First-principles data

Crystal & Space group & System & Functional & Remark & Result \\
\hline
δ3-MoN & - & (0001) in-plane biaxial strain of -2% & LDA & doubtful & strain energy E$_s$ 16.57 meV atom⁻¹ \\
ZrSe$_2$ & - & nanosheet & r2SCAN & - & m$_h$* (harmonic average over directions) 0.202 mₑ \\
Ca3LaPb8 & P-4m2 & - & optB88-vdW & - & formation energy per atom -0.2 eV atom⁻¹ \\
RuNiGe$_2$ & Pmc2$_1$, orthorhombic & +2.4% biaxial strain in (001), no Poisson relaxation & PET-OMat-S (machine-learned potential) & - & strain energy E$_s$ 15.89 meV atom⁻¹; mean in-plane normal stress in the tension-positive convention 6.984 GPa \\
SnNiTe$_2$ & R$\bar{3}$m, rhombohedral & - & vdW-DF & - & average DOS within approximately ±0.2 eV of the Fermi level 0.821 states/eV per atom; Fermi-surface average of v$_F$ 5.751 10⁵ m/s \\
NiCuAl2 & P2/m & +1% biaxial strain in the (001) plane & PBEsol & - & average volume per atom 13 Å³/atom \\
CdMgC2S6 & R-3 & +1% biaxial strain in the (0001) plane & revTPSS & - & computed energy gap 1.1 eV \\
TiSn$_2$S$_3$Se$_3$ & P3m1, trigonal & (0001) in-plane biaxial strain of -1.5% & PET-OMat-S+D3(BJ) (machine-learned potential) & - & strain energy E$_s$ 4.195 meV atom⁻¹; mean in-plane normal stress in the tension-positive convention -2.018 GPa \\